Simulation summary

ordered Hf0.5Zr0.25Ti0.25O2 (space group P-42m) (+0.5% (001) biaxial strain) was studied in r2SCAN meta-GGA (remark: doubtful), where its hole mass (harmonic mean over directions) equals 2.672 m_e. Br4C4S3 (space group P-1) (-0.75% (010) biaxial strain) was studied in DFT-LDA (remark: doubtful), where its hole mass (harmonic mean over directions) equals 3.425 m_e. BaBi2MnO8 (space group C2/m) was studied in r2SCAN meta-GGA (remark: doubtful), where its hole mass (harmonic mean over directions) equals 3.323 m_e. AlLa3O6 (space group R-3) (at 9 gigapascals) was studied in mBJ, where its hole mass (harmonic mean over directions) equals 1.443 m_e. ordered In0.6Ga0.4P0.4As0.6 (space group Cm) was studied in EV93, where its hole mass (harmonic mean over directions) equals 0.140 m_e. Within DFT (PBEsol), K2NiF4-type Ba2O4Zr is found to have a hole mass (harmonic mean over directions) of 1.513 m_e. In2O4Yb (space group C2/m) was studied in AK13, where its hole mass (harmonic mean over directions) equals 2.241 m_e. CdTe (space group P42/mnm) was studied in DFT (PBEsol), where its hole mass (harmonic mean over directions) equals 0.190 m_e. Experiment gives CdTe (zincblende, F-43m) a hole mass of 0.66 m_e (77 K). ordered RbTe0.75Se0.25 (space group Pm) was studied in revTPSS, where its hole mass (harmonic mean over directions) equals 0.660 m_e and its median energy of the optical transitions equals 4.718 eV. Ba2S5SnSr2 (space group P1) (56% unlike-species pairs, P1 ordering) was studied in DFT (PBEsol) (remark: doubtful), where its hole mass (harmonic mean over directions) equals 0.635 m_e. Within MS-B86bl, LaN4Rb2Re (space group I-4) (remark: doubtful) is found to have a hole mass (harmonic mean over directions) of 2.595 m_e. Within AM05, Hg2MgPb2Te5 (space group Imm2) is found to have a hole mass (harmonic mean over directions) of 0.598 m_e. Within DFT-LDA, GeMgO3 (space group P4mm) (remark: doubtful) is found to have a hole mass (harmonic mean over directions) of 1.216 m_e. GeLiN (space group Pnma) was studied in DFT-LDA, where its hole mass (harmonic mean over directions) equals 1.052 m_e. Ba2Lu2O5 (space group C2/m) was studied in r2SCAN meta-GGA (remark: doubtful), where its hole mass (harmonic mean over directions) equals 1.579 m_e. Within r2SCAN meta-GGA, cubic perovskite KNbO3 (at 8 gigapascals) (remark: doubtful) is found to have a hole mass (harmonic mean over directions) of 1.426 m_e. C7H6ClNO2 (space group P-1) (at 1.5 gigapascals) was studied in r2SCAN+D3(BJ) (remark: doubtful: the cell isn't fully relaxed), where its hole mass (harmonic mean over directions) equals 4.909 m_e. Within r2SCAN meta-GGA, ordered Hg0.5Cd0.5Te (space group R3m) (remark: doubtful: the gap is so narrow that the bands may be inverted) is found to have a hole mass (harmonic mean over directions) of 0.061 m_e. Within r2SCAN+D3(BJ)-ATM, C16H4Cl4N4 (space group P-1) (at 2 GPa) (remark: doubtful) is found to have a hole mass (harmonic mean over directions) of 1.540 m_e. Within HSEsol, C8H9NSe (space group P-1) (remark: doubtful) is found to have a hole mass (harmonic mean over directions) of 1.511 m_e. Within DFT-LDA, ClInTe (space group C2/m) (remark: doubtful: the cells may differ in a second way, such as a distortion that only some of them made, so their differences needn't come from the stated change) is found to have a hole mass (harmonic mean over directions) of 0.738 m_e. Within DFT-LDA, C3H12GaN (space group R3m) (at 4 gigapascals) (remark: doubtful) is found to have a hole mass (harmonic mean over directions) of 0.945 m_e. As2Ga7P5 (space group I-4m2) was studied in r2SCAN meta-GGA, where its hole mass (harmonic mean over directions) equals 0.202 m_e. ordered ZnSn0.5Si0.5O3 (space group R3) was studied in DFT-LDA, where its hole mass (harmonic mean over directions) equals 2.485 m_e. AsCl3 (space group P21/c) (at 8 GPa) was studied in GLLB-SC (remark: doubtful), where its hole mass (harmonic mean over directions) equals 2.291 m_e. AsCsNaRb (space group P63mc) (at 4 gigapascals) was studied in r2SCAN meta-GGA (remark: doubtful: two programs disagree under PBEsol), where its hole mass (harmonic mean over directions) equals 4.031 m_e. Within rev-vdW-DF2, SSe5SnZr2 (space group P3m1) (remark: doubtful: the gap is so narrow that the bands may be inverted) is found to have a hole mass (harmonic mean over directions) of 0.275 m_e. Within DFT-LDA, Föppl-structure LiO (remark: doubtful) is found to have a hole mass (harmonic mean over directions) of 2.351 m_e. CsHgN3O6 (space group R3) (-3% (0001) biaxial strain) was studied in HSE06 hybrid DFT (remark: doubtful), where its hole mass (harmonic mean over directions) equals 1.214 m_e. ordered YSc0.5Ga0.5N2 (space group Pmmm) was studied in EV93, where its hole mass (harmonic mean over directions) equals 0.355 m_e. Within rVV10, ClGeH3 (space group Cmc21) (remark: doubtful) is found to have a hole mass (harmonic mean over directions) of 1.227 m_e. AgInSe2 (space group P42/m) (+1% uniaxial strain along [100]) was studied in LAK, where its hole mass (harmonic mean over directions) equals 1.064 m_e.